## Ta2V3Co [#166], titanium incorporated on the vanadium sublattice (Ti(V)), 1 out of 12
MS-B86bl results
remark: doubtful: it includes the strain energy of another functional's geometry
energy of substitution: 0.23 eV

## Nb3Al2C [#213], zinc incorporated on the aluminum sublattice (ZnAl), 1 out of 8
GGA-PBEsol results
energy of substitution: 0.29 eV

## Zr4N3 [#2], molybdenum incorporated on the zirconium sublattice (MoZr) (5-fold site), 1 out of 16
WC results
remark: doubtful: it includes the strain energy of another functional's geometry
energy of substitution: 2.99 eV

## Ga4SnSb2Se [#121], bismuth incorporated on the antimony sublattice (BiSb), 1 out of 10
GGA-PBEsol results
energy of substitution: 0.40 eV